DFT results

In the lab, LiCrO2 (R-3m) shows a bulk modulus of 161 GPa. At the r2SCAN+U level, layered LiCrO2 (R-3m) shows a pressure coefficient of the band gap dE_g/dP of 6.3 meV/GPa, a calculated volumetric deformation potential of the energy gap of -0.86 eV, a calculated aV (lowest direct gap) of -1.09 eV, a relative change in magnetic moment per unit volumetric strain, (dM/M)/(dV/V) of 0.17 and a bulk modulus of elasticity of 136 GPa.